{"compound": "HfO2 (T phase, P42/nmc symmetry)", "system": "in-plane cell vectors of the polar phase's (001) plane scaled by +1% biaxial strain, own orientation of lowest energy", "method": "r2SCAN+rVV10", "ECN of Hf": 6.2, "mean bond distance of Hf to its bonded neighbours [Å]": 2.130, "ECN of O": 3.1, "mean bond distance of O to its bonded neighbours [Å]": 2.130}